ordered Ge0.7Si0.3 in R3m; PET-MAD-S 1.6 (machine-learned potential); lowest optical phonon at the zone centre (negative if imaginary) 46.76 cm⁻¹
B1 zirconium(III) nitride, -0.75% biaxial strain parallel to (001); DFT (PBE); lowest optical phonon at the zone centre (negative if imaginary) 469.4 cm⁻¹
C8NbSi7 in P3m1; PET-OMat-S (machine-learned potential); lowest optical phonon at the zone centre (negative if imaginary) -52.02 cm⁻¹
ordered In0.5Ga0.5Se, two-dimensional crystal, +2% in-plane biaxial strain; MACE-MPA-0 (machine-learned potential); lowest optical phonon at the zone centre (negative if imaginary) 48.87 cm⁻¹
cubic gallium mononitride, -2.4% biaxial strain parallel to (110); Tersoff (force field); lowest optical phonon at the zone centre (negative if imaginary) 813.2 cm⁻¹
Na2TaNbAs4 in C2/m; PET-OMat-S (machine-learned potential) (remark: doubtful: it relaxed to a cell whose proportions differ from the given one's by over 8%); lowest optical phonon at the zone centre (negative if imaginary) 77.16 cm⁻¹
NiPdRuSi6 in P3m1; MACE-MPA-0 (machine-learned potential); lowest optical phonon at the zone centre (negative if imaginary) 37.67 cm⁻¹
BaHf2S6Sr in P-6m2; SevenNet-l3i5 (machine-learned potential); lowest optical phonon at the zone centre (negative if imaginary) -95.47 cm⁻¹